{"compound": "baddeleyite (ZrO2)", "system": "W dopant on a Zr site (W_Zr), charge 0, spin 1, about C1 symmetry, nucleus: O with 1 W at 2.12 Å and 3 Zr at 2.15 to 2.26 Å, 2.12 Å from the atom with the most spin", "method": "r2SCAN on HSE06 geometries", "remark": "in a test radical the isotropic part was over 25% off the all-electron value", "isotropic ¹⁷O hyperfine coupling a [MHz]": -3.49, "axial ¹⁷O hyperfine coupling b (A∥ = a + 2b) [MHz]": -2.65}